DFT results

Crystal & Symmetry & Case & Method & Remark & Result \\
\hline
orthorhombic PdSe$_{2}$ & No. 61 & dilute Si impurity & r2SCAN+rVV10 & it replaces Se; with a chemical potential of -0.19 eV for the replaced atom & ΔH$_{sol}$ (elemental solute reference) 0.24 eV \\
MgZr5N6 & C2/m & dilute Al solute & r2SCAN meta-GGA & it replaces Mg; with a chemical potential of -1.76 eV for the replaced atom & ΔH$_{sol}$ (elemental solute reference) -0.61 eV \\
Mn$_{2}$CoSn & No. 44 & dilute Hf impurity & r2SCAN meta-GGA & it replaces Co; with a chemical potential of -0.48 eV for the replaced atom & ΔH$_{sol}$ (elemental solute reference) -0.45 eV \\
Tb$_{4}$Sb$_{3}$ & No. 220 & dilute Pd impurity & r2SCAN+rVV10 & it replaces Sb; with a chemical potential of -2.51 eV for the replaced atom & ΔH$_{sol}$ (elemental solute reference) -1.09 eV \\
NbSiAs & No. 129 & dilute B$_{Si}$ & r2SCAN meta-GGA & with a chemical potential of -0.35 eV for the replaced atom & ΔH$_{sol}$ (elemental solute reference) 0.62 eV \\
MnP-type NiSi & - & dilute Sb impurity & r2SCAN meta-GGA & it replaces Si; with a chemical potential of -0.31 eV for the replaced atom & ΔH$_{sol}$ (elemental solute reference) 1.35 eV \\
θ-CuAl$_{2}$ & No. 140 & dilute Co impurity & r2SCAN meta-GGA & it replaces Cu; with a chemical potential of -0.48 eV for the replaced atom & ΔH$_{sol}$ (elemental solute reference) -0.93 eV \\
Heusler Co$_{2}$MnSi & No. 225 & dilute Te impurity & r2SCAN meta-GGA & it replaces Si; with a chemical potential of -1.51 eV for the replaced atom & ΔH$_{sol}$ (elemental solute reference) 1.03 eV \\
MAX-phase Zr$_{2}$InN & - & dilute Ag impurity & r2SCAN meta-GGA & it replaces In; with a chemical potential of -0.57 eV for the replaced atom & ΔH$_{sol}$ (elemental solute reference) 0.35 eV \\
SrCo2Al9 & P6/mmm & dilute Ni solute & r2SCAN meta-GGA & it replaces Co; with a chemical potential of -1.75 eV for the replaced atom & ΔH$_{sol}$ (elemental solute reference) -1.87 eV \\
WFe$_{2}$P$_{12}$ & No. 60 & dilute Cu impurity & r2SCAN meta-GGA & it replaces Fe; with a chemical potential of -1.81 eV for the replaced atom & ΔH$_{sol}$ (elemental solute reference) 0.45 eV \\
Y$_{4}$C$_{5}$ & No. 55 & dilute P impurity & r2SCAN meta-GGA & it replaces C; with a chemical potential of -0.58 eV for the replaced atom & ΔH$_{sol}$ (elemental solute reference) -2.52 eV \\
hexagonal graphite (C) & - & dilute Ni impurity & r2SCAN+rVV10 & it replaces C & ΔH$_{sol}$ (elemental solute reference) 5.45 eV; ΔH$_{soln}$ (at solute saturation) 5.45 eV; ΔV 2.7 Å³ per solute atom \\
NaCl-type ErP & - & dilute Si impurity & r2SCAN meta-GGA & it replaces P; with a chemical potential of -3.74 eV for the replaced atom & ΔH$_{sol}$ (elemental solute reference) -0.75 eV \\
AlB2-type MnB$_{2}$ & - & dilute Au impurity & r2SCAN meta-GGA & it replaces B; with a chemical potential of -0.08 eV for the replaced atom & ΔH$_{sol}$ (elemental solute reference) 4.75 eV \\
famatinite Cu$_{3}$SbS$_{4}$ & - & dilute Si impurity & r2SCAN meta-GGA & it replaces Sb; with a chemical potential of -0.85 eV for the replaced atom & ΔH$_{sol}$ (elemental solute reference) -2.69 eV \\
FeB-type HfSi & - & dilute Cu impurity & r2SCAN meta-GGA & it replaces Si; with a chemical potential of -0.93 eV for the replaced atom & ΔH$_{sol}$ (elemental solute reference) -0.11 eV \\
Zr$_{3}$AlN & No. 63 & dilute Si impurity & r2SCAN meta-GGA & it replaces Al; with a chemical potential of -1.34 eV for the replaced atom & ΔH$_{sol}$ (elemental solute reference) -2.22 eV \\
Ir3Si & I4/mcm & dilute As solute & r2SCAN meta-GGA & it replaces Si; with a chemical potential of -1.7 eV for the replaced atom & ΔH$_{sol}$ (elemental solute reference) -0.01 eV \\
TiFe$_{6}$Ge$_{6}$ & No. 191 & dilute As impurity & r2SCAN meta-GGA & it replaces Ge; with a chemical potential of 0.0 eV for the replaced atom & ΔH$_{sol}$ (elemental solute reference) -0.15 eV \\
LiTbGe & No. 189 & dilute Au impurity & r2SCAN meta-GGA & it replaces Ge; with a chemical potential of -2.46 eV for the replaced atom & ΔH$_{sol}$ (elemental solute reference) -1.84 eV \\
V$_{3}$GeC & No. 63 & dilute Cu impurity & r2SCAN meta-GGA & it replaces Ge; with a chemical potential of -0.7 eV for the replaced atom & ΔH$_{sol}$ (elemental solute reference) 0.45 eV \\
orthorhombic MnAl$_{6}$ & - & dilute Mg impurity & r2SCAN meta-GGA & it replaces Al; with a chemical potential of 0.0 eV for the replaced atom & ΔH$_{sol}$ (elemental solute reference) 0.40 eV \\
orthorhombic Cu$_{2}$GeSe$_{3}$ & No. 44 & dilute Cr impurity & r2SCAN meta-GGA & it replaces Ge; with a chemical potential of 0.0 eV for the replaced atom & ΔH$_{sol}$ (elemental solute reference) -0.64 eV \\
TaB & Cmcm & dilute Al solute & r2SCAN meta-GGA & it replaces Ta; with a chemical potential of -1.28 eV for the replaced atom & ΔH$_{sol}$ (elemental solute reference) 1.03 eV \\
Er$_{2}$Ni$_{2}$Al & No. 71 & dilute Ca impurity & r2SCAN meta-GGA & it replaces Er; with a chemical potential of -0.44 eV for the replaced atom & ΔH$_{sol}$ (elemental solute reference) 0.43 eV \\
L10 MnPd & P4/mmm & dilute Cu solute & r2SCAN meta-GGA & it replaces Mn; with a chemical potential of -0.74 eV for the replaced atom & ΔH$_{sol}$ (elemental solute reference) -0.36 eV \\
Ti$_{7}$TaC$_{8}$ & No. 225 & dilute Fe impurity & r2SCAN meta-GGA & it replaces Ta; with a chemical potential of -1.95 eV for the replaced atom & ΔH$_{sol}$ (elemental solute reference) 2.07 eV \\
TaRu7 & P-6m2 & dilute Cu solute & r2SCAN meta-GGA & it replaces Ru; with a chemical potential of 0.0 eV for the replaced atom & ΔH$_{sol}$ (elemental solute reference) 0.40 eV \\
MnB & No. 63 & dilute Ga impurity & r2SCAN meta-GGA & it replaces Mn; with a chemical potential of -0.82 eV for the replaced atom & ΔH$_{sol}$ (elemental solute reference) 1.78 eV \\
hexagonal WC & No. 187 & dilute Cu impurity & r2SCAN meta-GGA & it replaces W; with a chemical potential of -0.35 eV for the replaced atom & ΔH$_{sol}$ (elemental solute reference) 4.23 eV \\
V$_{5}$Ge$_{3}$ & No. 140 & dilute Te impurity & r2SCAN meta-GGA & it replaces Ge; with a chemical potential of -0.61 eV for the replaced atom & ΔH$_{sol}$ (elemental solute reference) 0.58 eV \\